[ωB97X-D3(BJ)] gas-phase abstraction Ru(η4-C4H6)(η6-C6H5Et) + NH2 → Ru(cyclo[C(CHCH3)CHCHCHCHCH])(CH2CHCHCH2) + NH3, PhEt: ethylbenzene: distance between the C and H atoms of the reacting bond in the first reactant = 1.10 Å, MBO of the reacting C–H bond in reactant 1 = 0.94, Ru Hirshfeld charge (first reactant) = 0.32 e, Hirshfeld partial charge on C at the reaction center of the first reactant = -0.07 e